* conversion of adsorbed CH₃C(O)₂CHC(C)O and adsorbed oxygen into adsorbed CH₃C(O)₂CC(C)O and adsorbed OH on Mo(110): harmonic transition-state theory on RPBE//rev-vdW-DF2 log10 of the forward rate constant in s⁻¹ (200 °C, per site at unit coverages) -8.8, log10 of the forward rate constant in s⁻¹ (300 °C, per site at unit coverages) -4.9, log10 of the forward rate constant in s⁻¹ (400 °C, per site at unit coverages) -2.2, log10 of the backward rate constant in s⁻¹ (300 °C, per site at unit coverages) 6.0
* reaction Ir(CH2CHCHCH2)(Cp)* → Ir(CH2CHCHCH2)* + (Cp)* on Ir(111): harmonic transition-state theory on rev-vdW-DF2 (remark: this method missed its lab check on barriers; the saddle is mainly another motion than the bond's breaking) log10 of the forward rate constant in s⁻¹ (200 °C) 6.1, log10 of the forward rate constant in s⁻¹ (300 °C) 7.3, log10 of the forward rate constant in s⁻¹ (400 °C) 8.1, log10 of the backward rate constant in s⁻¹ (300 °C, per site at unit coverages) -18.7, log10 of the reaction probability per collision from the gas (300 °C) -2.0
* RuOF(ads) → RuO(ads) + F(ads) on Ru(0001) at a B precoverage of 23.6 nm⁻², A = 1.02 nm²: harmonic transition-state theory on rev-vdW-DF2 (remark: this method missed its lab check on clean surfaces' barriers; a pose with a barely broken bond is lower; an adsorbed state may be short-lived; the layer has a lower arrangement that the search missed; the surface itself rearranges; the search may have missed a lower arrangement of the layer; only an estimate, as no saddle converged) log10 of the forward rate constant in s⁻¹ (200 °C) 12.0, log10 of the forward rate constant in s⁻¹ (300 °C) 12.1, log10 of the forward rate constant in s⁻¹ (400 °C) 12.2
* MoF₄(ad) → MoF₃(ad) + F(ad) on β-Mo₂N(001) (Mo/N-terminated): harmonic transition-state theory on rev-vdW-DF2 (remark: this method missed its lab check on barriers) log10 of the forward rate constant in s⁻¹ (200 °C) 4.6, log10 of the forward rate constant in s⁻¹ (300 °C) 6.1, log10 of the forward rate constant in s⁻¹ (400 °C) 7.2, log10 of the backward rate constant in s⁻¹ (300 °C, per site at unit coverages) 7.8
* bond scission in MoO₂Cl* yielding MoOCl* + O* on hexagonal MoSi₂(101̄1) terminated by Si atoms: harmonic transition-state theory on r²SCAN+rVV10//rev-vdW-DF2 (remark: the same calculation in rev-vdW-DF2 missed its lab check on barriers; only an estimate, as no saddle converged) log10 of the forward rate constant in s⁻¹ (200 °C) 5.7, log10 of the forward rate constant in s⁻¹ (300 °C) 6.9, log10 of the forward rate constant in s⁻¹ (400 °C) 7.7, log10 of the backward rate constant in s⁻¹ (300 °C, per site at unit coverages) 7.5
* *CH₂C(C)O → *CHC(C)O + *H over Rh(211): harmonic transition-state theory on optB88-vdW//rev-vdW-DF2 (remark: the same calculation in rev-vdW-DF2 missed its lab check on barriers) log10 of the forward rate constant in s⁻¹ (200 °C) 6.3, log10 of the forward rate constant in s⁻¹ (300 °C) 7.7, log10 of the forward rate constant in s⁻¹ (400 °C) 8.6, log10 of the backward rate constant in s⁻¹ (300 °C, per site at unit coverages) 6.9